Simulation summary

## monoclinic HfO2 (P21/c), Sr on Hf's site next to Ti on Hf's site, charge -1, spin 1/2, about C1 symmetry, nucleus: Hf with 7 O at 2.04 to 2.21 Å, 2.16 Å from the atom with the most spin
HSE06 results
remark: this charge is never the stable one
spin-up minus spin-down electron count in the atom's Voronoi cell: -0.006 electrons
l = 1 component of the spin population in the atom's PAW sphere: -0.001 electrons
atomic d spin population ρ$_{d}$ (PAW sphere): -0.006 electrons

## perovskite SrZrO$_{3}$:In,F (1 In_Zr + 1 F_O per 8 f.u.), most stable configuration found, fully relaxed, P1 symmetry, pseudocubic a ≤ b ≤ c
PBEsol results
remark: the same calculation in r2SCAN+rVV10 missed its lab check; the cell is polar, so this may be a frozen ferroelectric's response
soft-mode wavenumber along a: 199 cm-1
soft-mode frequency (E ∥ b): 208 cm-1
c-axis soft-mode frequency: 112 cm-1
relative contribution of the soft mode to the lattice dielectric constant along a: 0.11
fractional soft-mode contribution to ε$_{ion}$ along b: 0.17
Δε$_{soft}$/ε$_{ion}$ along c: 0.18

## NF$_{3}$/Ge(100)-(2×1) with OH and H on opposite ends of each dimer and every OH on the same side of the row, coverage 0.78 per nm², reacted: split into NF2 (on Ge) and F (on Ge), 1 F-N bond opened
ωB97M-V//r²SCAN+rVV10 results
remark: not checked against measurements; other products may be lower
reactive chemisorption energy, gas-phase reference (negative = exothermic): -2.56 eV

## bare Ir(111), surface Ir atom (bonded to 9 Ir, and to F of the adsorbate; level with the adsorbate-free surface's top heavy atom; Ir-Ir 2.69 to 2.75 Å, Ir-adsorbate F 1.94 Å) beside the adsorbed product of the step WF6 → WF5* + F*, coverage 0.98 per nm²
r²SCAN ΔSCF on r²SCAN+rVV10 geometries results
remark: its lab check passed, but had no case like this; the product may have lower forms
BE(Ir 4f7/2) relative to the Fermi edge with single-line experimental calibration: 60.94 eV
Ir 4f7/2 BE shift from the substrate signal: 0.14 eV
initial-state contribution to the Ir 4f7/2 core-level shift relative to the substrate peak: 0.14 eV
screening component of the substrate-referenced iridium 4f7/2 binding-energy shift: 0.00 eV

## a-Si$_{3}$N$_{4}$ with 4.3 NH$_{2}$ sites/nm² and 4.3 NH sites/nm², band of the Si-N stretch of NH2 bonded to Si (mixed with the motion of the slab's own bonds; 6 modes per cell), supercell cross-section 1.2 nm²
r²SCAN+rVV10 results
remark: such values missed their lab check in r2SCAN+rVV10; one small patch, and a learned potential made the glass
lowest harmonic frequency in the band: 774 cm-1
harmonic wavenumber of the highest mode in the band: 850 cm-1
harmonic infrared absorption frequency for surface-normal polarisation: 832 cm-1
ω$_{harm}$ (E ∥ surface): 797 cm-1

## gaseous ZrHCl, name: chlorohydridozirconium
G0W0@ωB97X-D3(BJ)//ωB97X-D3(BJ) results
remark: not checked against measurements
binding energy of the occupied level numbered 7 from the HOMO, degenerate sets counted once: 36.6 eV
binding energy of the occupied level numbered 8 from the HOMO, degenerate sets counted once: 37.8 eV

## GaN, manganese-tin pair (Mn$_{\mathrm{Ga}}$–Sn$_{\mathrm{Ga}}$), charge +1, spin 2, about C1 symmetry, nucleus: N with 2 Ga at 1.94 to 1.95 Å, 1 Sn at 2.02 Å and 1 Mn at 2.06 Å, 2.06 Å from the atom with the most spin
HSE06 results
¹⁴N isotropic hyperfine coupling constant: 5.24 MHz
axial part b of the ¹⁴N hyperfine interaction (A∥ = a$_{iso}$ + 2b): 0.79 MHz
e²Qq/h (¹⁴N): -1.60 MHz
quadrupolar asymmetry parameter η$_{Q}$: 0.81
spin-up minus spin-down electron count in the atom's Voronoi cell: 0.079 electrons
integrated s spin density inside the atomic PAW sphere: 0.007 electrons

## Ruddlesden-Popper phase Sr$_{4}$Ti$_{3}$O$_{10}$ with 4 Pb substituted for Sr in a cell of 2 formula units, lowest-energy configuration located, stress-free cell, space-group symmetry P1, ideal RP axes chosen with a ≤ b
PBEsol on r²SCAN+rVV10 geometries results
remark: not checked against measurements; its symmetry isn't settled
site-averaged aa component of the Ti Born effective charge tensor: 6.70 e
mean Ti BEC along b: 5.91 e
average c-axis Born charge of titanium: 6.75 e
site-averaged aa component of the O Born effective charge tensor: -3.28 e
mean O BEC along b: -2.88 e
average c-axis Born charge of oxygen: -3.24 e

## S-doped GaP (F-43m, 7.7×10²⁰ cm⁻³, 3.12% of P sites substituted), neutral dopants on a regular lattice, r2SCAN cell of the dopant-free crystal, SOC off
HSE06 on r²SCAN geometries results
remark: this method missed its lab check
m*$_{opt}$ (undoped host, rigid bands, same electron concentration): 0.420 m_0
unscreened intraband plasma energy ħω_p of the dopant-free host with the Fermi level rigidly shifted to the same electron density: 1.59 eV

## (100)-oriented Si slab with a 2×1 reconstruction and every dimer atom singly terminated by Cl, one impact of a neutral 75 eV Ar atom, incident along the surface normal, impact point 0.1 Å from the centre of the widest gap among the topmost atoms, path 1.90 Å from Si at 1.2 Å below the top and 0.15 Å from Si at 2.5 Å below the top, substrate at 0 K, depths relative to the highest host atom, positive downward
r²SCAN molecular dynamics results
remark: one trajectory, not a mean
distance from the projectile to the nearest atom at 21.3 fs: 2.72 Å
distance from the projectile to the nearest atom at 24.7 fs: 2.32 Å
distance from the projectile to the nearest atom at 33.9 fs: 1.27 Å
distance from the projectile to the nearest atom at 44.3 fs: 2.39 Å
distance from the projectile to the nearest atom at 187.4 fs: 2.71 Å
distance from the projectile to the nearest atom at 355.4 fs: 3.06 Å

## amorphous phase of Ta$_{3}$N$_{5}$, reaction Ta-N + HCl → Ta-Cl + H-N of one molecule with one Ta-N bond, at one 1.97 Å Ta–N bond chosen for a low-energy transition state, attacked Ta bonded to 5 N, leaving N bonded to 3 Ta at 100° and 135° to that bond, before the molecule arrives
r²SCAN+rVV10 results
remark: a learned potential made the glass
net atomic charge on the attacked Ta (Bader): 2.56 e
net atomic charge of the leaving N from Bader analysis: -1.49 e

## a single Ir adatom at an A step (with a square microfacet) of Os(0001)
transition-state theory on RPBE with r²SCAN+rVV10's prefactor results
remark: the same calculation in r2SCAN+rVV10 missed its lab check on barriers
edge-diffusion jump rate per path along the base of the step at 25 °C: 7.4e-11 s⁻¹
edge-diffusion jump rate per path along the base of the step at 100 °C: 2.9e-06 s⁻¹
edge-diffusion jump rate per path along the base of the step at 250 °C: 0.49 s⁻¹
edge-diffusion jump rate per path along the base of the step at 400 °C: 390 s⁻¹

## CpCo(CO)2/purge/SiH$_{2}$I$_{2}$/purge sequence for thermal CoSi ALD on the Co/Si-terminated CoSi(100) substrate, doses: 10 Pa for 2 s then 100 Pa for 10 s, with 5 s purges
a mean-field microkinetic model on r²SCAN+rVV10//rev-vdW-DF2 (worse than guessing on published processes) results
remark: this model missed its lab check; growth from the precursor alone may be false; the model has no sink for the precursor's carbon, so any that stays limits growth; some by-products' volatility is assumed; the slab's lower magnetic state isn't used; no growth of CoSi; that may be false, as this functional puts deposition too far uphill
net per-cycle Co growth at 100 °C: 0.00 atoms/nm²
net per-cycle Si growth at 100 °C: 0.00 atoms/nm²

## GaP, oxygen-tellurium pair (O$_{\mathrm{P}}$–Te$_{\mathrm{P}}$), charge +1, spin 1/2, about C1 symmetry, nucleus: Ga with 1 O at 1.95 Å, 2 P at 2.34 to 2.37 Å and 1 Te at 2.67 Å, 3.76 Å from the atom with the most spin
HSE06 results
remark: this charge is never the stable one; the isotropic part lacks core polarization
A$_{iso}$(⁶⁹Ga): 103 MHz
Ga-69 dipolar hyperfine constant A$_{dip}$ (A∥ = A$_{iso}$ + 2A_dip): 4.74 MHz

## GaSb (No. 216), sheared along [11$\bar{2}$] on (111) with all other stress components relaxed to a constant 2 GPa hydrostatic tension, stress and strain in excess of their hydrostatic values
r²SCAN results
minimum eigenvalue of the acoustic tensor at 24.5% shear strain: 5.7 GPa

## OH-terminated α-cristobalite SiO$_{2}$(101) bearing 4.9 single Si–OH groups per square nanometer, O atom (in ClHOSb; bonded to H and Sb; accepting an H bond from O, donating an H bond to O) of the adsorbed product of the step O-SbCl2* + H2O → O-SbCl(OH)* + HCl (earlier: SbCl3 binds at O-H and loses Cl as HCl), adsorbate coverage of 0.61 per nm²
r²SCAN ΔSCF on r²SCAN+rVV10 geometries results
remark: not checked against measurements; the product may have lower forms
initial-state part of BE(O 1s) − BE(1s of O bonded to 2 H in H$_{2}$O gas): 0.79 eV